DFT results

## the reaction Ru(acac)2(CO)* → Ru(acac)2* + CO* on Ru(10-11), acac: acetylacetonate
r²SCAN+rVV10//rev-vdW-DF2 results
remark: this method puts whole depositions too far uphill
reaction energy (each species adsorbed separately): 0.02 eV

## amorphous Ta2O5 with 4.7 OH per nm², carrying the product of O-H* + Ru(dmbd)(CO)3 → O-Ru(CO)3(dmbd·H)*, reaction Ru(CO)3(dmbd·H)* + H2 → RuH(CO)3(dmbd·H)* + H* (with that H on an atom that held the fragment), 1.27 nm² cell, gas at 10 Pa
transition-state theory on rev-vdW-DF2//r²SCAN+rVV10 results
remark: not checked against measurements; one patch of a glass that a learned potential made; the precursor's own reaction is doubtful; the saddle may be that of another motion; the slab has a lower form; with estimated vibrations
log10 of the rate constant of the reaction from the adsorbed state in s⁻¹ (250 °C): -0.6